We ran PET-MAD-S 1.6 (machine-learned potential) on RuLa$_2$Ca(100) surface in C2/m (thickness t = 18.8 Å) and found that its specific surface energy is 0.44 J m-2.
When GaCo$_2$Cr in P4/mmm is calculated with r2SCAN, the density of states within about 0.4 eV of the Fermi energy is 0.787 states/eV per atom.
We ran PET-MAD-S 1.6 (machine-learned potential) on Ag$_2$AsSe$_3$(010) surface in Imm2 (thickness t = 18.0 Å) and found that its specific surface energy is 0.19 J m-2.
When the (100) surface of Hg3Zn2Te5 in Imm2 (6.7 Å film) is calculated with HSE06, the VBM depth below vacuum is 5.49 eV.
When Cd5OS4 in I-4m2 is calculated with LDA, the CBM effective mass is 0.06 mₑ.
When a neutral Nb-on-Hf antisite (site 1 of 2) in Ti$_2$NbHf$_3$C$_6$ in C2/m (pure-element reservoirs, 24-atom supercell) is calculated with PBEsol, the E$_{form}$ is 0.57 eV.
When the (110) surface of TiNiZnIn in F-43m (4.4 Å film) is calculated with LDA (remark: doubtful: it includes the strain energy of another functional's geometry), the specific surface energy is 1.43 J m-2.
We ran PBEsol on a Li-for-Al substitution in cubic AlSb (1 in every 27 substituted) (remark: doubtful) and found that its substitutional energy is 0.90 eV.